DFT results

VN (No. 187), dissolved Fe, element-rich limits at μ$_{i}$ = μ$_{i}$(pure element) or where a vacancy formation energy reaches zero, other compounds neglected | optB86b-vdW on r²SCAN geometries (remark: the same calculation in r2SCAN missed its lab check) | equilibrium activation energy Q for diffusion via V vacancies in the V-rich limit, measured from its lowest-energy site: 6.98 eV | equilibrium activation energy for diffusion by the V vacancy mechanism, relative to its most stable site (N-rich limit): 4.25 eV
zinc-blende GaP (No. 216), interstitial H (H$_{i}$), net magnetization 1 μB (q = 0), 0 μB (q = -1), metastable geometry for q = 0 | r2SCAN (remark: one charge is never the lowest (negative U); other motions may carry the capture; the carrier changes its orbital on the way; such barriers missed their lab check, and real ones can be far lower) | Marcus barrier for conduction-band electron capture by the 0 charge state: 0.52 eV
beta-Ga$_{2}$O$_{3}$, interstitial H complexed with a C-for-O substitution (H$_{i}$–C$_{O}$), oxygen site having 3 gallium neighbours, mean distance 1.91 Å, excess of spin-up over spin-down worth 0 μB at charge +1 and 1 μB at charge 0, charge +1 relaxed to a metastable form | HSE06 (remark: one charge is never the lowest (negative U)) | donor level (1+/0) above E$_{v}$: 2.75 eV | donor level (1+/0) below E$_{c}$: 1.46 eV
ZnInGaO$_{4}$ (No. 160), Ag-for-Ga substitution (Ag$_{Ga}$), ordered structure, neutral defects, concentration 1 × 10²⁰ cm⁻³, directionally averaged | PBEsol (partly with r²SCAN force constants) + T-matrix and Boltzmann transport (remark: the same calculation in r2SCAN missed its lab check; the real, disordered material conducts heat much less well) | k$_{L}$ (T = 200 K): 29.6 W m⁻¹ K⁻¹ | k$_{L}$ (T = 400 K): 13.5 W m⁻¹ K⁻¹ | k$_{L}$ (T = 600 K): 8.88 W m⁻¹ K⁻¹